1. IrPt4 [I4/m]: DFT-LDA density of states within about 0.2 eV of the Fermi energy 1.644 states/eV per atom
2. Al3N2As [P3m1]: DFT (PBE) density of states within about 0.2 eV of the Fermi energy 0.190 states/eV per atom
3. TiSi2-type titanium digermanide: revPBE density of states within about 0.2 eV of the Fermi energy 0.344 states/eV per atom
4. nickel monoaluminide (11-20) surface [R-3m, rhombohedral], 5.5-Å-thick slab: r2SCAN meta-GGA (remark: doubtful) density of states within about 0.2 eV of the Fermi energy 0.523 states/eV per atom
5. MoGeSi (110) surface [I4mm, tetragonal], 6.9-Å-thick slab: DFT (PBE) density of states within about 0.2 eV of the Fermi energy 0.705 states/eV per atom
6. Ta [Im-3m]: DFT (PBE) density of states within about 0.2 eV of the Fermi energy 1.351 states/eV per atom, average vF 5.871 10⁵ m/s
7. SrGaAl2As [P3m1], (11-20) surface, 6.4 Å film: DFT (PBEsol) density of states within about 0.2 eV of the Fermi energy 0.454 states/eV per atom
8. WRu [R-3m]: r2SCAN+SOC density of states within about 0.2 eV of the Fermi energy 0.858 states/eV per atom, average vF 5.724 10⁵ m/s
9. strontium monosilicide (100) surface [Cmcm, orthorhombic], 7.1-Å-thick slab: PBE+D4 density of states within about 0.2 eV of the Fermi energy 0.755 states/eV per atom
10. C2GeSi5 [Cm], (010) surface, 10.6 Å film: DFT (PBE) density of states within about 0.2 eV of the Fermi energy 0.206 states/eV per atom
11. iron, thin (110)-oriented layer, thickness ≈ 14 Å: DFT (PBE) density of states within about 0.2 eV of the Fermi energy 1.045 states/eV per atom, spin polarisation in the vicinity of the Fermi level 23.45 %, maximum local spin moment 2.486 μ_B
12. CuPt-ordered Ga2AsSb [R3m], (11-20) surface, 6.3 Å film: DFT-LDA (remark: doubtful) density of states within about 0.2 eV of the Fermi energy 0.080 states/eV per atom
13. ZrTaIr2Si2 [Pmn21], (100) surface, 3.9 Å film: r2SCAN meta-GGA density of states within about 0.2 eV of the Fermi energy 0.589 states/eV per atom
14. Bi2La (110) surface [Cmce, orthorhombic], 9.2-Å-thick slab: DFT (PBEsol) density of states within about 0.2 eV of the Fermi energy 0.814 states/eV per atom
15. rock-salt hafnium carbide (001) surface, 4.7-Å-thick slab: DFT (PBE) density of states within about 0.2 eV of the Fermi energy 0.129 states/eV per atom
16. Co2Rh (10-10) surface [P-3m1, trigonal], 9.0-Å-thick slab: DFT (PBEsol) density of states within about 0.2 eV of the Fermi energy 1.328 states/eV per atom, spin polarisation in the vicinity of the Fermi level -46.48 %, maximum local spin moment 1.971 μ_B